Al6AsP2Sb3 (space group P31m)
functional: HSEsol
remark: doubtful: it includes the strain energy of another functional's geometry
Al2AsSb–Al2PSb mixing energy (P3m1 endmembers as reference): -1.070 meV/atom